TaNbO5 [P2/m, monoclinic]
functional: DFT (PBE)
E_form: -2.73 eV per atom

LiAgIn2S4 [I-4, tetragonal]
functional: PET-OMat-S (machine-learned potential)
remark: without LO-TO splitting
ω_max(Γ): 336 cm⁻¹